ordered CdSe0.25S0.75 in Amm2 was studied in Stillinger-Weber (force field), where its energy of mixing from CdS and CdSe in the P42/mnm structure equals 3.412 meV/atom.